the Boltzmann equation for a metal (r²SCAN, scaled by Ziman's formula, with PBEsol's spin-orbit correction) gives WMo (space group Fd-3m) a phonon contribution to the electrical resistivity at 77 K (Ziman formula) of 0.81 μΩ-cm.
HSE06 predicts that PbCuF6 (space group P-1) has a Λ_50 at 300 K (phonon BTE, HSE06) of 11.5 nm and a proportion of heat-carrying phonon scattering due to 4-phonon interactions at 300 K (Peierls-Boltzmann equation, HSE06 hybrid functional) of 18.0 %.
r2SCAN gives Sr6GaN5 (space group P63/mcm) a r2SCAN high-frequency relative permittivity of 5.39.
r2SCAN predicts that MgV2TeO7 (space group P-1) has an enthalpy of formation of -2.33 eV per atom.
r²SCAN+rVV10 gives the ZrPt (010) surface (space group Cmcm) a surface energy per unit area of 1.99 J/m².
r2SCAN gives the (001) surface of Sr2IrO4 (space group I41/acd) a work function of 2.25 eV.
r²SCAN+rVV10 gives Y3Ni2Zn9 (space group Immm) a mass density of 6.98 g cm⁻³, a ΔE vs. competing phases of 35 meV atom⁻¹, an atomisation energy per atom of 3.09 eV per atom and a density of states at the Fermi level of 0.58 per eV per atom.
Boltzmann equation in r²SCAN+rVV10, with I's mass set to 79.9 predicts that LaOI (space group P4/nmm) (temperature: 300, mass of: I, mass: 79.9) has a Tr(κ_ph)/3 at T = 300 K from the phonon Boltzmann equation at the r2SCAN level, with one atomic species assigned a different mass of 7.30 W m-1 K-1, a largest principal value of the r2SCAN BTE lattice thermal conductivity tensor at 300 K with the mass of one element artificially altered of 10.38 W m-1 K-1, a lowest directional κ_L at 300 K (r2SCAN, phonon BTE, mass of one element altered) of 1.13 W m-1 K-1, a ratio of κ_ph along the most conductive direction to that along the least conductive at 300 K with one element assigned a different mass (Boltzmann transport, r²SCAN meta-GGA) of 9.22, a mean phonon thermal conductivity of the isotopically pure crystal at 300 K from the Boltzmann transport equation in r2SCAN, with the mass of one element altered of 7.30 W m-1 K-1 and an average phonon linewidth-to-frequency ratio at 300 K from the r2SCAN Boltzmann transport equation with the mass of one element modified of 1.54 %.
r²SCAN+rVV10 gives V2AlC MAX phase (space group P63/mmc) a mass density of 4.98 g cm⁻³, a ΔE vs. competing phases of -41 meV atom⁻¹, an atomisation energy per atom of 5.92 eV per atom and a density of states at the Fermi level of 0.58 per eV per atom. As measured, it has a density of 4.8 g/cm³ (211 MAX phase).
Boltzmann equation in r²SCAN+U predicts that Cu3VO6 (space group Cmc21) has a relative contribution of phonon coherences to the lattice thermal conductivity at 300 K (BTE, r2SCAN+U) of 33.42 % and an average phonon linewidth-to-frequency ratio at 300 K from the Boltzmann transport equation with r2SCAN+U of 7.02 %.
r2SCAN gives Ag5Si2 (space group Cmcm) a photon-energy span of the hyperbolic band of 0.00 eV, a metric chroma (C*) of 9, a lightness in CIE L*a*b* colour space of 86, an a* (CIE 1976 L*a*b*) of 3, a b* of 8 and a minimum plasma energy over polarizations of 4.82 eV.
r2SCAN predicts that γ-brass Au5Cd8 has an enthalpy of formation of -0.16 eV per atom.
r²SCAN+U predicts that Sr10Fe10O29 (space group Pmmm) has a volume of 11.7 Å³/atom.
Boltzmann equation in r²SCAN, with Ge's mass set to 28.1 predicts that FeSi-type RuGe (temperature: 300, mass of: Ge, mass: 28.1) has a Tr(κ_ph)/3 at T = 300 K from the phonon Boltzmann equation at the r2SCAN level, with one atomic species assigned a different mass of 12.16 W m-1 K-1, a largest principal value of the r2SCAN BTE lattice thermal conductivity tensor at 300 K with the mass of one element artificially altered of 12.16 W m-1 K-1, a lowest directional κ_L at 300 K (r2SCAN, phonon BTE, mass of one element altered) of 12.16 W m-1 K-1, a ratio of κ_ph along the most conductive direction to that along the least conductive at 300 K with one element assigned a different mass (Boltzmann transport, r²SCAN meta-GGA) of 1.00, a mean phonon thermal conductivity of the isotopically pure crystal at 300 K from the Boltzmann transport equation in r2SCAN, with the mass of one element altered of 12.66 W m-1 K-1 and an average phonon linewidth-to-frequency ratio at 300 K from the r2SCAN Boltzmann transport equation with the mass of one element modified of 0.76 %.
r²SCAN, with independent particles gives MgRuSn4 (space group I4/mcm) an extinction coefficient κ of the film at a wavelength of 193 nm of 2.54, a Re(ñ) of the film at 193 nm of 0.81 and an absorber thickness for OD = 3 at λ = 193 nm of 45 nm.
the Boltzmann equation for a metal (on r²SCAN's electron-phonon coupling, with PBEsol's spin-orbit correction) gives Hf4C3O (space group Cmmm) an electron mean free path at 300 K of 9.8 nm, a ρ_ph(300 K) of 15.89 μΩ-cm, a r2SCAN resistivity of a square wire of width 8 nm at 300 K, including any spin-orbit correction of 22.8 μΩ-cm, a Drude relaxation time at 300 K (r2SCAN, with any spin-orbit correction) of 11.4 fs, a resistivity along the most resistive direction divided by that along the least resistive (r²SCAN, any spin-orbit correction included) of 1.32 and a ρ_ph(300 K) along the best-conducting direction (r2SCAN, SOC-corrected where applicable) of 14.24 μΩ-cm.